Computed values

r2SCAN gives a film with its surfaces parallel to the (10$\bar{1}$0) planes of MgLaPd$_{2}$Ge$_{2}$ (magnesium lanthanum palladium germanide) (~8 Å thick, indexed on the ordered crystal's axes) a N(E) within ~0.2 eV of E$_{F}$ of 0.495 states/eV per atom.

MS0 gives Hf2MoO6 (C2/m) a spectral reflectance at 589 nm of 16.75 %, a refractive index n (λ = 589 nm) of 2.385, an imaginary refractive index (589 nm) of 0.029, a refractive index n (λ = 193 nm) of 2.523 and an imaginary refractive index (193 nm) of 0.788.

r2SCAN predicts that AgSnSiP$_{3}$ (P1) has an a-axis lattice constant of 3.888 Å, a b of 5.738 Å, a c lattice constant of 6.829 Å, a theoretical density of 4.386 g/cc, a mean nearest-neighbour distance of 2.324 Å and an average bond length from Sn to its 4 closest atoms of 2.523 Å.

LDA gives the neutral point defect V$_\text{Ru}$ in intermetallic RuAg$_{2}$Zn$_{5}$ (Fmmm) (32 atoms per supercell, pure elements as reference) (remark: doubtful: it includes the strain energy of another functional's geometry) a defect formation enthalpy ΔH$_{f}$ of 1.50 eV.

HSE06 predicts that the point defect C$_\text{As}$ (site 2 of 2) in In$_{7}$P$_{2}$As$_{2}$Sb$_{3}$ (Cm) (sublattice concentration 1/6) has a calculated energy gap between occupied and unoccupied states of 0.000 eV.

PBEsol gives the (001) surface of Ru$_{2}$O$_{5}$ (ruthenium oxide) (C2/m) (9.7 Å thick) a N(E) within ~0.2 eV of E$_{F}$ of 0.615 states/eV per atom.

HISS gives the (101) surface of EuAgSeF (P4/nmm) (11.1 Å thick) a largest on-site spin moment of 6.872 μB.

PBEsol predicts that the (110) surface of intermetallic Sc$_{4}$AuGa$_{3}$ (P4/mmm) (7.1 Å thick) (remark: doubtful) has a N(E) within ~0.2 eV of E$_{F}$ of 0.991 states/eV per atom.

PBEsol gives the (10$\bar{1}$0) surface of intermetallic YPt$_{2}$Al (P6$_{3}$/mmc) (3.7 Å thick) a surface energy per unit area of 2.01 J/m^2.

r2SCAN predicts that the point defect As$_\text{In}$ in chalcopyrite CuInSe$_{2}$ (doped with 10% arsenic) has an a-axis lattice constant of 5.808 Å, a c lattice constant of 11.65 Å, a mean dopant-site bond length (CN = 4) of 2.635 Å and a relative change in mean atomic volume of -0.020 %.

r²SCAN+rVV10 predicts that Pb$_{3}$SnSe$_{2}$Te$_{2}$ (P4mm) has an a-axis lattice constant of 4.437 Å and a c lattice constant of 12.80 Å.

HSE06 predicts that LiAgHgBr4 (I-4) has a theoretical density of 4.700 g/cc, a mean nearest-neighbour distance of 2.582 Å, an a-axis lattice constant of 6.162 Å, a c lattice constant of 11.82 Å, an average bond length from Li to its 4 closest atoms of 2.539 Å and an average bond length from Ag to its 4 closest atoms of 2.724 Å.

PBEsol predicts that Sr substituting for Ca (3-fold site) in Ca8Pt5Au (I-4) (1 in 16) has a N(E) within ~0.4 eV of E$_{F}$ of 0.385 states/eV per atom.

PBEsol gives the neutral point defect V$_\text{P}$ (site 2 of 4) in ordered Ga$_{0.5}$Al$_{0.5}$BP$_{2}$ (Pm) (calculated in a cell of 64 atoms) a calculated largest eigenvalue gap in the neighborhood of the Fermi level of 0.250 eV and a calculated energy gap between occupied and unoccupied states of 0.000 eV.

PET-OMat-S (machine-learned potential) gives intermetallic MnFe$_{3}$Zn$_{2}$Al$_{2}$ (Fmmm) (remark: doubtful: it relaxed to a cell whose proportions differ from the given one's by over 8%) an arithmetic mean of the Voigt and Reuss shear moduli of 57.68 GPa, a Young's modulus E in the Hill approximation of 148.3 GPa, a highest Γ-point phonon frequency of the simulation cell of 347.5 1/cm, an energy of mixing ΔE$_{mix}$ (reference states: Fe$_{2}$ZnAl and Mn$_{2}$ZnAl, both in space group P4/mmm) of -5.485 meV/atom, a Poisson's ratio (Hill) of 0.286 and a longitudinal wave speed c$_{L}$ in a polycrystal of 5.397 km s⁻¹.

LDA predicts that the (11$\bar{2}$0) surface of Zr$_{2}$CS MAX phase (P6$_{3}$/mmc) (6.8 Å thick) (remark: doubtful: it includes the strain energy of another functional's geometry) has a surface energy per unit area of 2.65 J/m^2.

PBEsol gives a neutral Au vacancy in a sheet of AuInTe2 (32-atom cell) a conduction band minimum below the vacuum level of 4.53 eV.

HSEsol gives Cs$_{2}$BaI$_{4}$ (cesium barium iodide) (C2/m) a calculated largest eigenvalue gap in the neighborhood of the Fermi level of 4.309 eV and a calculated energy gap between occupied and unoccupied states of 4.309 eV.

SevenNet-l3i5+D3(BJ) (machine-learned potential) predicts that the (110) surface of intermetallic LiNbFeSn (F$\bar{4}$3m) (4.3 Å thick) has a surface energy per unit area of 1.63 J/m^2.

HSE06 gives MoWNi4Si6 (Pm) (remark: doubtful: it includes the strain energy of another functional's geometry) an energy of mixing ΔE$_{mix}$ (reference states: MoNi$_{2}$Si$_{3}$ and WNi$_{2}$Si$_{3}$, both in space group Pmc21) of -0.075 meV/atom.

r2SCAN predicts that the neutral point defect V$_\text{Cd}$ (site 1 of 3) in ordered Cd$_{0.75}$Zn$_{0.25}$S (R3m) (32 atoms per supercell, pure elements as reference) has a defect formation enthalpy ΔH$_{f}$ of 4.37 eV.

r2SCAN predicts that the point defect S$_\text{Se}$ (next to 6 Ge) in Sn$_{2}$Ge$_{5}$Se$_{2}$Te$_{5}$ (Cm) (sublattice concentration 1/6) has a substitution energy of 0.03 eV.

r2SCAN gives the (10-10) surface of La2Fe3 (P-3m1) (3.5 Å film) a net magnetization of 1.04 μB per atom.

PBEsol gives CdInPSe (R3m) an a-axis lattice constant of 4.207 Å, a c lattice constant of 20.91 Å, a theoretical density of 5.241 g/cc, a mean nearest-neighbour distance of 2.557 Å and an average bond length from Cd to its 4 closest atoms of 2.612 Å.